DFT results

A neutral indium-on-gallium antisite defect (InGa) (next to 4 Sb) in In₃Ga₃AsSb₅ (space group Cm, #8) (36 atoms per supercell, pure elements as reference) was studied in HSE06 (remark: doubtful: it includes the strain energy of another functional's geometry), where its formation energy E_f equals -0.03 eV. Within PBEsol, the (111) surface of Ba2MgH6 (space group Fm-3m) (9.2 Å film) is found to have a surface energy γ of 0.31 J m-2. Magnesium replacing silver (MgAg) (site 2 of 3) in Ag₅Cu₃ (space group R-3m, #166) (site fraction 1/20) was studied in r²SCAN, where its unit-cell edge length a equals 2.816 angstrom, its c-axis length equals 53.34 angstrom, its average nearest-neighbor distance at the 12-coordinate dopant site equals 2.866 angstrom and its change in cell volume per atom equals 0.071 %. Within HSE06+D3(BJ), a sheet of MoReS₄ (space group Pm, #6) (2-layer) is found to have a conduction-band effective mass of 1.08 mₑ. Within r²SCAN+rVV10, a V₄CrMn(110) slab (space group P4/mmm, #123) (6.1 Å thin film) is found to have a work function φ of 4.91 eV. Within HSE06, L10 VIr (space group P4/mmm) is found to have a density of states within about 0.2 eV of the Fermi energy of 0.787 states/eV per atom and a ⟨v_F⟩ of 5.714 10⁵ m/s. A neutral cobalt-on-manganese antisite defect (CoMn) in MnRuCoGa (space group F-43m, #216) (32 atoms per supercell, pure elements as reference) was studied in BEEF-vdW (remark: doubtful: it includes the strain energy of another functional's geometry), where its formation energy E_f equals 0.85 eV. BaPtZnIn (space group R3m, #160) was studied in HISS+SOC, where its density of states within about 0.2 eV of the Fermi energy equals 0.358 states/eV per atom and its ⟨v_F⟩ equals 6.014 10⁵ m/s. Within PET-MAD-S 1.6 (machine-learned potential), FrLiPo (space group P4/nmm, #129) is found to have a stiffness matrix element C44 of 4.78 GPa, a Poisson's ratio (Hill) of 0.277, a longitudinal sound velocity v_l (polycrystalline) of 1.804 km/s, a transverse sound velocity v_t of the polycrystalline aggregate of 1.002 km/s and a Debye temperature from elastic constants of 97.78 K. an AuAg₅(101) slab (space group P4/mmm, #123) (11.2 Å thin film) was studied in r²SCAN, where its surface energy γ equals 1.06 J m-2. A neutral Al-on-Te antisite in Al2SnTe (space group I-42d) (32-atom cell) was studied in r²SCAN (remark: doubtful: the moment doesn't fit the electron count, so bands are partly filled on this k-mesh), where its net μ_spin per cell equals 1.239 μB and its largest single-site spin moment (m_max) equals 0.069 μB. Within r²SCAN, molybdenum replacing vanadium (Mo_{V}) in VInF₃ (space group Pm-3m, #221) (site fraction 1/6) is found to have a unit-cell edge length a of 4.196 angstrom and a change in cell volume per atom of 1.490 %. Antimony replacing tin (SbSn) in A15 Nb₃Sn (site fraction 1/8) was studied in HSE06, where its ΔE_sub equals -0.72 eV. A sheet of ordered Hf₀.₅Zr₀.₅TaSe₄ (space group C2/m, #12) (2-layer) was studied in BEEF-vdW, where its density of states within about 0.2 eV of the Fermi energy equals 0.389 states/eV per atom. MgIn₂VO₆ (space group R3, #146) was studied in r²SCAN, where its unit-cell edge length a equals 5.271 angstrom and its c-axis length equals 13.94 angstrom. A neutral boron vacancy defect (VB) in Ba₂Pd₆AuB (space group R-3m, #166) (40 atoms per supercell, pure elements as reference) was studied in r²SCAN (remark: doubtful), where its formation energy E_f equals 1.64 eV. Within LDA, ordered Hf₀.₄Zr₀.₆S₀.₂Se₁.₈ (space group Cm, #8) (remark: doubtful: it includes the strain energy of another functional's geometry) is found to have a Hf₅SSe₉–Zr₅SSe₉ mixing energy (Cm endmembers as reference) of -0.890 meV atom⁻¹. A neutral vanadium interstitial in ordered Zr₁.₅Ti₁.₅V₂Si₃ (space group Amm2, #38) (32 atoms per supercell, pure elements as reference) was studied in LDA (remark: doubtful: it includes the strain energy of another functional's geometry), where its formation energy E_f equals 1.49 eV. Sulfur replacing arsenic (SAs) in In₃Al₃P₂As₄ (space group C222, #21) (6.25% S-doped) was studied in r²SCAN, where its unit-cell edge length a equals 5.832 angstrom, its unit-cell edge length b equals 17.36 angstrom, its c-axis length equals 5.830 angstrom, its average nearest-neighbor distance at the 4-coordinate dopant site equals 2.558 angstrom and its change in cell volume per atom equals 0.087 %. Within PBEsol, Ru4CoNi2 (space group Fmm2) is found to have a total magnetic moment per atom of 0.10 μB/atom. Within SevenNet-0 (machine-learned potential), a layered perovskite Sr₂TiO₄(100) slab (3.9 Å thin film) is found to have a surface energy γ of 0.73 J m-2. a TiNbGe(10-10) slab (space group P-62m, #189) (11.9 Å thin film) was studied in WC (remark: doubtful: it includes the strain energy of another functional's geometry), where its surface energy γ equals 2.45 J m-2. MgCdPt₃Si (space group R3m, #160) was studied in N12 (remark: doubtful: it includes the strain energy of another functional's geometry), where its Mg₂Pt₃Si–Cd₂Pt₃Si mixing energy (R-3m endmembers as reference) equals -9.564 meV atom⁻¹. A neutral sulfur interstitial (Sᵢ) in ordered In₀.₅Ga₀.₅S₀.₂₅Se₀.₇₅ (space group P3m1, #156) (48 atoms per supercell, pure elements as reference) was studied in MACE-MPA-0+D3(BJ) (machine-learned potential), where its formation energy E_f equals 0.96 eV. Within PET-OMAD-S (machine-learned potential), P substituting for Se (site 1 of 2) in MgScSe2 (space group R3m) (1 in 14) is found to have a ΔE_sub of 0.72 eV. a LaCr₂P₂(101) slab (space group I4/mmm, #139) (7.1 Å thin film) was studied in HSE06 (remark: doubtful), where its work function φ equals 4.10 eV. Within r²SCAN+D3(BJ), a sheet of ordered GaSe₀.₅S₀.₅ (space group R3m, #160) (3-layer) (remark: doubtful) is found to have an ionization energy of 5.43 eV. BiSbGe₂O₇ (space group C2, #5) was studied in PBEsol, where its calculated band gap equals 1.57 eV. Carbon replacing nitrogen (CN) in LaPdGeN (space group P4/nmm, #129) (site fraction 1/8) was studied in PBEsol, where its density of states within about 0.4 eV of the Fermi energy equals 0.370 states/eV per atom. a ScNbRuRh(110) slab (space group F-43m, #216) (13.4 Å thin film) was studied in r²SCAN+D3(BJ)-ATM (remark: doubtful), where its density of states within about 0.2 eV of the Fermi energy equals 0.708 states/eV per atom. Within DD-r²SCANH, oxygen replacing fluorine (OF) (next to 1 Ga) in MgAg₂GaF₇ weberite (site fraction 1/28) (remark: doubtful) is found to have a calculated width of the largest electronic gap close to E_F of 4.532 eV. Within HSE12, a Pb₂CdSnSe₄(11-20) slab (space group R3m, #160) (8.4 Å thin film) is found to have a calculated lowest direct bandgap of 1.876 eV.